detailed balance with unit sticking on optB88-vdW//rev-vdW-DF2 run on AlH2Cl adsorbed on the Al/Rh termination of RhAl(110) (remark: the same calculation in rev-vdW-DF2 missed its lab check on binding energies) finished: log10 of the desorption rate constant in s⁻¹ (200 °C) = -14.8, log10 of the desorption rate constant in s⁻¹ (300 °C) = -9.5, log10 of the desorption rate constant in s⁻¹ (400 °C) = -5.8
detailed balance with unit sticking on r2SCAN+rVV10//rev-vdW-DF2 run on CH3OH adsorbed on Si-terminated NiSi2(111) (remark: the same calculation in rev-vdW-DF2 missed its lab check on binding energies) finished: log10 of the desorption rate constant in s⁻¹ (200 °C) = 10.4, log10 of the desorption rate constant in s⁻¹ (300 °C) = 11.3, log10 of the desorption rate constant in s⁻¹ (400 °C) = 11.9
detailed balance with unit sticking on rev-vdW-DF2 run on Ni(CH2CHCH2)Cp adsorbed on Ni/Si-terminated NiSi(010) (axes b < a < c) (remark: this method missed its lab check on binding energies) finished: log10 of the desorption rate constant in s⁻¹ (200 °C) = -4.1, log10 of the desorption rate constant in s⁻¹ (300 °C) = -0.2, log10 of the desorption rate constant in s⁻¹ (400 °C) = 2.5
detailed balance with unit sticking on r2SCAN+rVV10//rev-vdW-DF2 run on MeCpH adsorbed on Ir(211), MeCpH: 1-methylcyclopentadiene (remark: the same calculation in rev-vdW-DF2 missed its lab check on binding energies) finished: log10 of the desorption rate constant in s⁻¹ (200 °C) = -21.5, log10 of the desorption rate constant in s⁻¹ (300 °C) = -14.4, log10 of the desorption rate constant in s⁻¹ (400 °C) = -9.5
detailed balance with unit sticking on rev-vdW-DF2 run on Ti(CH3)2Cp2 adsorbed on Si-terminated TiSi(210) (axes b < c < a) (remark: this method missed its lab check on binding energies) finished: log10 of the desorption rate constant in s⁻¹ (200 °C) = 6.8, log10 of the desorption rate constant in s⁻¹ (300 °C) = 8.7, log10 of the desorption rate constant in s⁻¹ (400 °C) = 9.9
detailed balance with unit sticking on RPBE//rev-vdW-DF2 run on adsorbed WCl3 on Si-terminated tetragonal WSi2(112) (remark: the same calculation in rev-vdW-DF2 missed its lab check on binding energies) finished: log10 of the desorption rate constant in s⁻¹ (200 °C) = -22.4, log10 of the desorption rate constant in s⁻¹ (300 °C) = -15.4, log10 of the desorption rate constant in s⁻¹ (400 °C) = -10.5
detailed balance with unit sticking on RPBE//rev-vdW-DF2 run on atomic F adsorbed on Al/Ni-terminated NiAl(110) (remark: the same calculation in rev-vdW-DF2 missed its lab check on binding energies) finished: log10 of the desorption rate constant in s⁻¹ (200 °C) = -32.7, log10 of the desorption rate constant in s⁻¹ (300 °C) = -24.6, log10 of the desorption rate constant in s⁻¹ (400 °C) = -18.8
detailed balance with unit sticking on optB88-vdW//rev-vdW-DF2 run on SiH3N(C(CH3)(NCH(CH3)2))(CH(CH3)2)* on Co/Si-terminated CoSi(100) (remark: the same calculation in rev-vdW-DF2 missed its lab check on binding energies; some starts fell apart, so it may be short-lived) finished: log10 of the desorption rate constant in s⁻¹ (200 °C) = -6.0, log10 of the desorption rate constant in s⁻¹ (300 °C) = -1.5, log10 of the desorption rate constant in s⁻¹ (400 °C) = 1.7
detailed balance with unit sticking on rev-vdW-DF2 run on AlH3(N(CH3)3) adsorbate on the Al-terminated (110) surface of Al3Ta (remark: this method missed its lab check on binding energies) finished: log10 of the desorption rate constant in s⁻¹ (200 °C) = 1.3, log10 of the desorption rate constant in s⁻¹ (300 °C) = 4.1, log10 of the desorption rate constant in s⁻¹ (400 °C) = 6.1
detailed balance with unit sticking on optB88-vdW//rev-vdW-DF2 run on CH3 adsorbed on Si-terminated HfSi(210) (axes b < c < a) (remark: the same calculation in rev-vdW-DF2 missed its lab check on binding energies) finished: log10 of the desorption rate constant in s⁻¹ (200 °C) = -2.2, log10 of the desorption rate constant in s⁻¹ (300 °C) = 1.1, log10 of the desorption rate constant in s⁻¹ (400 °C) = 3.4
detailed balance with unit sticking on r2SCAN+rVV10//rev-vdW-DF2 run on HMe-amd adsorbed on Ni-terminated δ-Ni2Si(100) (axes b < a < c), HMe-amd: N,N'-dimethylacetamidine (remark: the same calculation in rev-vdW-DF2 missed its lab check on binding energies) finished: log10 of the desorption rate constant in s⁻¹ (200 °C) = -4.1, log10 of the desorption rate constant in s⁻¹ (300 °C) = -0.2, log10 of the desorption rate constant in s⁻¹ (400 °C) = 2.5
detailed balance with unit sticking on rev-vdW-DF2 run on atomic Cl adsorbed on Co/Si-terminated CoSi2(110) (remark: this method missed its lab check on binding energies) finished: log10 of the desorption rate constant in s⁻¹ (200 °C) = -21.2, log10 of the desorption rate constant in s⁻¹ (300 °C) = -15.0, log10 of the desorption rate constant in s⁻¹ (400 °C) = -10.7
detailed balance with unit sticking on rev-vdW-DF2 run on AlH2Cl adsorbed on the Al/Co termination of CoAl(110) (remark: this method missed its lab check on binding energies) finished: log10 of the desorption rate constant in s⁻¹ (200 °C) = -21.0, log10 of the desorption rate constant in s⁻¹ (300 °C) = -14.6, log10 of the desorption rate constant in s⁻¹ (400 °C) = -10.1
detailed balance with unit sticking on r2SCAN+rVV10//rev-vdW-DF2 run on cyclo[C(CH2CH3)CH2CH2CH2CH] adsorbed on Ru/Si-terminated CsCl-type RuSi(110) (remark: the same calculation in rev-vdW-DF2 missed its lab check on binding energies) finished: log10 of the desorption rate constant in s⁻¹ (200 °C) = 7.6, log10 of the desorption rate constant in s⁻¹ (300 °C) = 9.4, log10 of the desorption rate constant in s⁻¹ (400 °C) = 10.7
detailed balance with unit sticking on RPBE//rev-vdW-DF2 run on Al(CH3)I2 adsorbed on the Al/Sc termination of Al3Sc(111) (remark: the same calculation in rev-vdW-DF2 missed its lab check on binding energies) finished: log10 of the desorption rate constant in s⁻¹ (200 °C) = 6.1, log10 of the desorption rate constant in s⁻¹ (300 °C) = 8.0, log10 of the desorption rate constant in s⁻¹ (400 °C) = 9.3
detailed balance with unit sticking on RPBE//rev-vdW-DF2 run on Al(C2H5)Cl2(ads) on Al-terminated CuAl2(001), θ phase (remark: the same calculation in rev-vdW-DF2 missed its lab check on binding energies) finished: log10 of the desorption rate constant in s⁻¹ (200 °C) = 9.2, log10 of the desorption rate constant in s⁻¹ (300 °C) = 10.5, log10 of the desorption rate constant in s⁻¹ (400 °C) = 11.5
detailed balance with unit sticking on optB88-vdW//rev-vdW-DF2 run on Al(CH3CH(CH2)CH3)2I(ads) on Al3Ti(110) (Al termination) (remark: the same calculation in rev-vdW-DF2 missed its lab check on binding energies; some starts fell apart, so it may be short-lived) finished: log10 of the desorption rate constant in s⁻¹ (200 °C) = 3.6, log10 of the desorption rate constant in s⁻¹ (300 °C) = 6.2, log10 of the desorption rate constant in s⁻¹ (400 °C) = 8.0
detailed balance with unit sticking on optB88-vdW//rev-vdW-DF2 run on AlCp adsorbed on Al-terminated γ-TiAl(110) (remark: the same calculation in rev-vdW-DF2 missed its lab check on binding energies) finished: log10 of the desorption rate constant in s⁻¹ (200 °C) = -3.8, log10 of the desorption rate constant in s⁻¹ (300 °C) = -0.4, log10 of the desorption rate constant in s⁻¹ (400 °C) = 1.9
detailed balance with unit sticking on rev-vdW-DF2 run on SiH(CH3)3 adsorbed on Ru(0001) (remark: this method missed its lab check on binding energies) finished: log10 of the desorption rate constant in s⁻¹ (200 °C) = 11.2, log10 of the desorption rate constant in s⁻¹ (300 °C) = 11.8, log10 of the desorption rate constant in s⁻¹ (400 °C) = 12.3
detailed balance with unit sticking on rev-vdW-DF2 run on SiH3N(CH3)2 on the Si-terminated (021) facet of TiSi2 in the C49 structure (axis convention a < c < b) (remark: this method missed its lab check on binding energies; the surface itself rearranges) finished: log10 of the desorption rate constant in s⁻¹ (200 °C) = 5.8, log10 of the desorption rate constant in s⁻¹ (300 °C) = 8.1, log10 of the desorption rate constant in s⁻¹ (400 °C) = 9.7
detailed balance with unit sticking on rev-vdW-DF2 run on Cu(acac)2 adsorbed on Cu(111), acac: acetylacetonate (remark: this method missed its lab check on binding energies) finished: log10 of the desorption rate constant in s⁻¹ (200 °C) = 1.6, log10 of the desorption rate constant in s⁻¹ (300 °C) = 4.4, log10 of the desorption rate constant in s⁻¹ (400 °C) = 6.4
detailed balance with unit sticking on optB88-vdW//rev-vdW-DF2 run on cyclo[C(CHCH2)CHCHCHCHCH] adsorbed on Mo(111) (remark: the same calculation in rev-vdW-DF2 missed its lab check on binding energies) finished: log10 of the desorption rate constant in s⁻¹ (200 °C) = -13.2, log10 of the desorption rate constant in s⁻¹ (300 °C) = -7.6, log10 of the desorption rate constant in s⁻¹ (400 °C) = -3.7
detailed balance with unit sticking on rev-vdW-DF2 run on Si-terminated IrSi(011) with adsorbed cyclo[CH(SiI3)CHCHCHCH] (axes b < a < c) (remark: this method missed its lab check on binding energies) finished: log10 of the desorption rate constant in s⁻¹ (200 °C) = 0.0, log10 of the desorption rate constant in s⁻¹ (300 °C) = 3.5, log10 of the desorption rate constant in s⁻¹ (400 °C) = 6.0
detailed balance with unit sticking on rev-vdW-DF2 run on SiF3N(CH3)2 surface species on a Mo3Si(110) slab with silicon termination (remark: this method missed its lab check on binding energies) finished: log10 of the desorption rate constant in s⁻¹ (200 °C) = 11.6, log10 of the desorption rate constant in s⁻¹ (300 °C) = 12.5, log10 of the desorption rate constant in s⁻¹ (400 °C) = 13.1
detailed balance with unit sticking on rev-vdW-DF2 run on TaBr5 surface species on a TaSi2(10-12) slab with silicon termination (remark: this method missed its lab check on binding energies; some starts fell apart, so it may be short-lived) finished: log10 of the desorption rate constant in s⁻¹ (200 °C) = -4.1, log10 of the desorption rate constant in s⁻¹ (300 °C) = -0.3, log10 of the desorption rate constant in s⁻¹ (400 °C) = 2.4
detailed balance with unit sticking on rev-vdW-DF2 run on SiHF3 adsorbed on the Si/Ti termination of Ti5Si3(0001) (remark: this method missed its lab check on binding energies; the program warned about an electronic state) finished: log10 of the desorption rate constant in s⁻¹ (200 °C) = -2.6, log10 of the desorption rate constant in s⁻¹ (300 °C) = 0.8, log10 of the desorption rate constant in s⁻¹ (400 °C) = 3.1
detailed balance with unit sticking on optB88-vdW//rev-vdW-DF2 run on HCl adsorbed on Si-terminated ZrSi2(021) (axes c < a < b) (remark: the same calculation in rev-vdW-DF2 missed its lab check on binding energies; some starts fell apart, so it may be short-lived) finished: log10 of the desorption rate constant in s⁻¹ (200 °C) = 12.5, log10 of the desorption rate constant in s⁻¹ (300 °C) = 12.8, log10 of the desorption rate constant in s⁻¹ (400 °C) = 13.0
detailed balance with unit sticking on optB88-vdW//rev-vdW-DF2 run on Mo(N(CH3)2)4 adsorbed on Mo/Si-terminated tetragonal MoSi2(110) (remark: the same calculation in rev-vdW-DF2 missed its lab check on binding energies) finished: log10 of the desorption rate constant in s⁻¹ (200 °C) = -18.9, log10 of the desorption rate constant in s⁻¹ (300 °C) = -11.4, log10 of the desorption rate constant in s⁻¹ (400 °C) = -6.2
detailed balance with unit sticking on RPBE//rev-vdW-DF2 run on PH3 adsorbate on PtSi(011) with Si termination, indexed with axes b < a < c (remark: the same calculation in rev-vdW-DF2 missed its lab check on binding energies) finished: log10 of the desorption rate constant in s⁻¹ (200 °C) = 13.1, log10 of the desorption rate constant in s⁻¹ (300 °C) = 13.4, log10 of the desorption rate constant in s⁻¹ (400 °C) = 13.6
detailed balance with unit sticking on rev-vdW-DF2 run on SiI4 adsorbed on Si-terminated NbSi2(10-12) (remark: this method missed its lab check on binding energies; some starts fell apart, so it may be short-lived) finished: log10 of the desorption rate constant in s⁻¹ (200 °C) = 7.5, log10 of the desorption rate constant in s⁻¹ (300 °C) = 9.0, log10 of the desorption rate constant in s⁻¹ (400 °C) = 10.1
detailed balance with unit sticking on RPBE//rev-vdW-DF2 run on NH3 on N-terminated ε-TaN(10-11) (remark: the same calculation in rev-vdW-DF2 missed its lab check on binding energies) finished: log10 of the desorption rate constant in s⁻¹ (200 °C) = 3.7, log10 of the desorption rate constant in s⁻¹ (300 °C) = 5.7, log10 of the desorption rate constant in s⁻¹ (400 °C) = 7.1
detailed balance with unit sticking on optB88-vdW//rev-vdW-DF2 run on cyclo-CH2CH2CH2CH2CH2CH2CHCH adsorption structure on Rh(211) (remark: the same calculation in rev-vdW-DF2 missed its lab check on binding energies) finished: log10 of the desorption rate constant in s⁻¹ (200 °C) = -4.2, log10 of the desorption rate constant in s⁻¹ (300 °C) = -0.4, log10 of the desorption rate constant in s⁻¹ (400 °C) = 2.3